DFT results

At the r2SCAN+rVV10 level, CsAu2AsS4 [I222] shows a V_zz(Cs) of 4.87 ×10²¹ V/m², a Cs-site field-gradient asymmetry parameter of 0.45, an unsigned quadrupole coupling constant (QCC) of Cs of 0.404 MHz, a highest zero-field quadrupole resonance frequency of the Cs nuclei of 0.085 MHz, a V_zz(As) of -0.53 ×10²¹ V/m² and an As-site field-gradient asymmetry parameter of 0.65.